According to optB88-vdW//rev-vdW-DF2, the reaction MoO2(acac)2* → MoO(acac)2* + O* on Mo(110) precovered with 24.0 B per nm² (1.75 nm² cell, acac: acetylacetonate) (remark: the same calculation in rev-vdW-DF2 missed its lab check on clean surfaces' barriers; the barrier may be too high, as the path starts above the reactants' lowest state; the search may have missed a lower arrangement of the layer) has an apparent activation energy relative to the gas-phase reactant of -1.73 eV.
At the LDA level, an antiparallel bilayer of GaSe-type InS on SnSe2 in AbC BaaB stacking (sites lettered from the bottom, anions in capitals, strained to a common lattice) (remark: not checked against measurements) shows an energy relative to AbC AccA stacking of 6.20 meV per unit cell, a van der Waals gap (distance between facing atomic planes) of 2.836 Å, a potential step (top vacuum minus bottom vacuum) of -42.9 mV, an ω_shear (rigid layers) of 16.1 cm⁻¹ and an interlayer breathing mode frequency in the rigid-layer approximation of 26.7 cm⁻¹.
At the r2SCAN-D4//ωB97X-D3(BJ) level, gas-phase loss of pyridine from Ru(CO)4(py) (py: pyridine) (remark: not checked against measurements) shows a bond cleavage energy at 0 K of 1.14 eV.
According to rev-vdW-DF2, atomic Cl adsorbed on Co/Si-terminated CoSi(100) precovered with 6.8 CH3 per nm² (1.17 nm² cell) has a total net Bader charge summed over the adsorbate atoms of -0.55 e, a ΔWF on adsorption of 0.37 eV and a maximum harmonic vibrational wavenumber of the adsorbate of 252 cm⁻¹.
According to r²SCAN, a Zn atom (bonded to 4 O; 3.80 Å from the defect) at two interstitial H from a split H2 (charge 0; as one H on metal and a hydroxyl; the metals nearest to either H are Zn at 1.7 Å, Zn at 1.8 Å, Zn at 2.2 Å, In at 2.6 Å and In at 2.8 Å) in amorphous In-Ga-Zn oxide (In:Ga:Zn = 2:1:3) (remark: such values missed their lab check; a learned potential made the glass) has a QCC C_Q for Zn-67 of 23.7 MHz and an asymmetry parameter η of the electric field gradient tensor of 0.72.
According to r2SCAN+rVV10//rev-vdW-DF2, the reaction Rh(C2H4)2(acac)(g) + 47/6 O3(g) → Rh(s) + 9 CO2(g) + 15/2 H2O(g) (acac: acetylacetonate) (remark: this method missed its lab check, putting depositions too far uphill) has an electronic reaction energy ΔEr of -62.74 eV, a Gibbs free energy change at 200 °C for gaseous reactants and products each at 1 bar of -67.48 eV, a Gibbs free energy change at 300 °C for gaseous reactants and products each at 1 bar of -68.53 eV and a Gibbs free energy change at 400 °C for gaseous reactants and products each at 1 bar of -69.55 eV.
According to r2SCAN+rVV10, the tetragonal polymorph of Hf0.5Zr0.5O2 (P42/nmc) with 12.5% of its cation sites taken by Al and 6.25% by Mo (stress-free, one quasi-random Hf13Zr13Al4Mo2O64 cell) (remark: this method missed its lab check; the tetragonal cell is distorted, and is tetragonal only on average) has a ΔE relative to the polar Pca2_1 phase of -47.9 meV per formula unit.
At the HSE06 on r2SCAN geometries level, an O atom (bonded to 4 In; to 3 In without the defect; 2.92 Å from the defect) at an O vacancy (charge +2; the missing O was bonded to 2 In, 1 Ga and 1 Zn; nearest metals Ga at 2.0 Å, In at 2.1 Å, Zn at 2.2 Å, In at 2.2 Å and In at 3.4 Å) in amorphous In-Ga-Zn-O (In:Ga:Zn = 3:2:1) (remark: such values missed their lab check; a learned potential made the glass) shows a ¹⁷O quadrupolar coupling constant C_Q of -3.69 MHz.
According to HSE06, an oxygen vacancy close to the interface between amorphous SiO2 and (-201) β-Ga2O3 (2.9 Å into the β-Ga2O3 from interface 1, at a site bonded to 4 Ga) (remark: one site in one model; this method missed its lab check) has an A_iso(69Ga) of the atom with the highest spin population, q = +1 of 2059.2 MHz.
According to HSE06, the vacancy–carbon complex (VO–CO) in alpha-Al2O3 (R-3c) (net spin 1 μB at charge +1 and 0 μB at charge 0, in a metastable form at charge +1) has a mass-weighted atomic displacement between the relaxed +1 and 0 charge states of 1.49 amu^½ Å and a maximum displacement of any atom between the q = +1 and q = 0 geometries of 0.14 Å.
According to PBEsol ΔSCF on r2SCAN+rVV10 geometries, an N atom (in F2N; bonded to 2 F, and to Pd of the surface) of reacted NF3 (split into F2N (on Pd) and F (on Pd)) on Pd(111) (clean surface) (coverage 0.95 per nm²) (remark: not checked against measurements; other products may be lower) has a work-function-corrected N 1s binding energy shift vs. N with 3 bonded F neighbours in NF3 vapour (Φ of the adsorbate-free surface added) of -7.90 eV.
At the HSE06 ΔSCF on r2SCAN+rVV10 geometries level, a C atom (in C5H5Mg; bonded to H, 2 C and Mg; one of 5 alike) of the adsorbed product of the step O-H* + MgCp2 → O-Mg(C5H5)* + CpH on hydroxylated β-Ga2O3(010) (5.8 terminal OH/nm², 5.8 bridging OH/nm²) (coverage 0.73 per nm²) (remark: its lab check passed, but had no case like this; the product may have lower forms) shows a C 1s BE (vs. E_vac of the adsorbate-free surface, one-point calibration to experiment) of 288.89 eV.
At the HSE06 on r2SCAN geometries level, an In atom (bonded to 5 O; 2.60 Å from the defect) at two interstitial H from a split H2 (charge 0; as one H on metal and a hydroxyl; the metals nearest to either H are In at 1.9 Å, In at 2.1 Å, In at 2.6 Å, In at 2.6 Å and In at 3.1 Å) in In2O3 with an amorphous structure (remark: such values missed their lab check, which had only other elements; a learned potential made the glass; includes a lasting rearrangement of the glass) shows a QCC C_Q for In-115 of -345 MHz.
At the HSE06 on r2SCAN geometries level, a Zn atom (bonded to 4 O; 4.00 Å from the defect) at interstitial H (charge -1; as a hydroxyl; nearest metals Zn at 2.2 Å, Zn at 2.5 Å, Zn at 2.6 Å, In at 2.8 Å and In at 2.9 Å) in amorphous In-Zn mixed oxide with a molar In-to-Zn ratio of 1:2 (remark: such values missed their lab check; a learned potential made the glass; it may ionize in a larger cell; metals trap two of the electrons, and in HSE06 such forms are almost never as stable as charge +1; the sign means little, as η is near 1) shows a QCC C_Q for Zn-67 of 19.9 MHz.
At the rev-vdW-DF2 level, the band of the bend of OH bonded to Hf and Si (mixed with the Hf-O stretch of OH bonded to Hf; the lower in wavenumber of 2 such; one mode per cell) at the reacting site after the step Hf-O-H* + InMe3 → Hf-O-InMe2* + CH4 (earlier: HfCl4 binds at O-H and loses Cl as HCl, then H2O replaces the grafted group's Cl with OH, releasing HCl (three times)) on OH-terminated α-cristobalite SiO2(101) with 4.9 single Si-OH groups per nm² (1.6 nm² cell) (remark: not checked against measurements; the product may have lower forms; less sure, as it couples to atoms that were held) shows an IR band intensity per simulation cell (electric field along the surface normal) of 11 km/mol.
At the harmonic transition-state theory on rev-vdW-DF2 level, the CH3OH* → CH2OH* + H* step on iridium(111) carrying 2.5 preadsorbed N,N'-dimethylacetamidinate (Me-amd) ligands per nm² (1.61 nm² cell, Me-amd: N,N'-dimethylacetamidinate) (remark: this method missed its lab check on clean surfaces' barriers) shows a base-10 logarithm of the forward reaction rate constant in s⁻¹ at 200 °C of 4.6, a base-10 logarithm of the forward reaction rate constant in s⁻¹ at 300 °C of 5.9, a base-10 logarithm of the forward reaction rate constant in s⁻¹ at 400 °C of 6.8, a log10 of the reverse rate coefficient in s⁻¹ per surface site at 300 °C, for unit coverages of the reacting species of 6.6 and a log10 of the reactive sticking probability at 300 °C, assuming no blocking by the layer of -3.9.
According to RPBE, W substitution for Mo at the (114)[1-10] symmetric tilt GB in C11b-type MoSi2 (one solute atom per 0.81 nm²) (remark: not checked against measurements) has an E_seg at the most stable segregation site, relative to a substitutional site in bulk MoSi2 (negative if bound) of 0.01 eV.
At the r²SCAN level, Ge-substituted ZnO (P63mc, Zn-site dopant fraction 2.78%, dopant concentration 1.2×10²¹ cm⁻³) (periodic array of neutral dopants, at the undoped r2SCAN lattice, site symmetry 3m) (remark: the same calculation in HSE06 missed its lab check; another form is close in energy, and other methods may prefer it) shows a relative change in optical effective mass due to spin-orbit coupling for the undoped host with rigid bands at the same electron density of 0.0 %.
At the optB88-vdW//rev-vdW-DF2 level, HN(CH3)2* dissociation to CH3NHCH2* + H* on the CoSi2(110) surface exposing both Co and Si (remark: the same calculation in rev-vdW-DF2 missed its lab check) shows a reaction barrier measured from the adsorbed reactant of 1.09 eV and an apparent activation energy relative to the gas-phase reactant of -0.22 eV.
According to r²SCAN, an O atom (bonded to 1 Ga and 2 Zn; 3.09 Å from the defect) at interstitial H (charge -1; as a hydroxyl; nearest metals Zn at 2.4 Å, Zn at 2.5 Å, Ga at 2.6 Å, Zn at 2.7 Å and Ga at 3.2 Å) in amorphous Ga-Zn mixed oxide with a molar Ga-to-Zn ratio of 1:2 (remark: such values missed their lab check; a learned potential made the glass; the structure isn't a minimum in HSE06; metals trap two of the electrons, and in HSE06 such forms are almost never as stable as charge +1; includes a lasting rearrangement of the glass) has a ¹⁷O quadrupolar coupling constant C_Q of 3.32 MHz and an asymmetry parameter η of the electric field gradient tensor of 0.45.
According to PBEsol, Li/P co-doped rocksalt AlN with 4.17% Li and 4.17% P on the cation sites (stress-free, one quasi-random Al44Li2P2N48 cell) (remark: the same calculation in r2SCAN+rVV10 missed its lab check) has a total energy relative to the wurtzite structure of 228.1 meV per formula unit.
According to r²SCAN, a substitutional chlorine impurity at the oxygen site (ClO) in cuprite (Cu2O) (net spin 1 μB at charge 0 and 0 μB at charge -1, in a metastable form at charge 0) (remark: it has rearranged away from the named sites; one charge is never the lowest (negative U); such values missed their lab check) has a 0 K emission peak width (FWHM) for capture of a CBM electron by the 0 charge state of 0.12 eV and a free-to-bound emission linewidth at 0 K (hole capture in charge state -1) of 0.12 eV.
According to ωB97M-V//ωB97X-D3(BJ), the dissociation of LaCl3(CO)⁻ into LaCl2(CO) and Cl⁻ in the gas phase (remark: not checked against measurements) has a ΔE_diss(0 K) of 3.16 eV.
At the HSE06 level, the nitrogen–fluorine complex (NO–FO) in anatase TiO2 (charge +1, spin 1/2, about Cs symmetry) (remark: this charge is never the stable one) shows a total fluorine spin population of 0.00 electrons, a total nitrogen spin population of 0.86 electrons, a total oxygen spin population of 0.18 electrons and a total titanium spin population of -0.04 electrons.
At the r2SCAN with semicore states level, an In atom (bonded to 6 O at 2.06 to 2.40 Å) in amorphous In-Zn mixed oxide with a molar In-to-Zn ratio of 2:1 (defect-free, quenched sample 5) (remark: such values missed their lab check, which had only other elements; a learned potential made the glass; the sign means little, as η is near 1) shows a QCC C_Q for In-115 of 244 MHz.
According to r²SCAN, an O atom (bonded to 1 Ga and 3 Zn; 3.45 Å from the defect) at an O vacancy holding one H (charge -1; as H on metal; the missing O was bonded to 4 Zn; nearest metals Zn at 1.6 Å, Zn at 1.8 Å, Zn at 2.1 Å, Zn at 2.3 Å and Zn at 3.1 Å) in amorphous Ga-Zn mixed oxide with a molar Ga-to-Zn ratio of 1:5 (remark: not checked against measurements; a learned potential made the glass; it may ionize in a larger cell; metals trap two of the electrons, and in HSE06 such forms are almost never as stable as charge +1; without the cell's charged background, about 0.2 eV higher per unit of positive charge; with the core hole its sign may differ) has an O 1s BE shift (initial state only) vs. mean O BE of the defect-free film of 0.24 eV and an initial-state ΔBE(O 1s) vs. the same atom without the defect of -0.40 eV.
At the ωB97M-V/SMD//B3LYP-D4 level, H3PO4-assisted H2O cleavage in water of the Si-O bond of the SiGe-oxide cluster model SiF3-OGe(OH)3 (3 further explicit waters, etchant at 1 mol/L, associative path) (remark: this method missed its lab check) shows an electronic energy change on forming the reactant complex from the isolated reactants of -46.6 kJ mol⁻¹.
At the level of a mean-field microkinetic model on optB88-vdW//rev-vdW-DF2 (worse than guessing on published processes), Ti5Si3-on-Ti5Si3(0001) thermal ALD (Si/Ti-terminated starting surface, Ti(C6H6)2 pulse then SiH2I2 pulse) (doses: 10 Pa for 2 s then 100 Pa for 10 s, with 5 s purges) (remark: this model missed its lab check; growth from the precursor alone may be false; the model has no sink for the precursor's carbon, so any that stays limits growth; no growth of Ti5Si3, with solid TiH2 favoured; that may be false, as this functional puts deposition too far uphill; the lack of growth may be false, as a ligand can't leave in the model) shows a net Si atom uptake per ALD cycle at 100 °C of 0.00 atoms/nm² and a net Ti atom uptake per ALD cycle at 100 °C of 0.00 atoms/nm².
According to HSE06, C on O's site next to Lu on Hf's site in monoclinic HfO2 (P21/c) (charge +2, spin 1/2, on the O site with 3 Hf at a mean 2.08 Å, about C1 symmetry, nucleus: O with 1 C at 1.41 Å and 3 Hf at 2.22 to 2.53 Å, 1.41 Å from the atom with the most spin) has a PAW-sphere p spin population of the atom of 0.055 electrons.
According to RPBE at r2SCAN's lattice, the phosphorus–nitrogen complex (PSi–NO) in hafnon (HfSiO4) (charge +1, Cs symmetry, local vibrational mode: the only one) (remark: its lab check passed, but had no case like this; may lie within the host's longitudinal optical band) has a mode frequency (harmonic) of 1114 cm⁻¹.
At the LAK on r2SCAN geometries level, an O atom (bonded to 2 In and 1 Ga; 3.43 Å from the defect) at an O vacancy holding one H (charge -1; as H on metal; the missing O was bonded to 2 In and 1 Ga; nearest metals In at 1.6 Å, In at 2.1 Å, Ga at 2.4 Å, Zn at 3.6 Å and In at 3.9 Å) in amorphous In-Ga-Zn oxide (In:Ga:Zn = 10:1:1) (remark: such values missed their lab check; a learned potential made the glass; it may ionize in a larger cell; metals trap two of the electrons, and in HSE06 such forms are almost never as stable as charge +1) shows a ¹⁷O quadrupolar coupling constant C_Q of 4.43 MHz.
According to RPBE on rescaled r2SCAN geometries, a freestanding (100) thin film (t = 0.67 nm) of cubic TaC (Fm-3m) (3 atomic layers, 300 K, current along [011]) (remark: not checked against measurements) has a width-normalized ballistic conductance of 8.56 G₀/nm, a Sharvin conductance per unit area of 0.984 ×10¹⁵ S/m², a ballistic conductance per unit area relative to bulk of 0.929 and a (σ/τ)/(σ/τ)_bulk at equal constant τ of 0.770.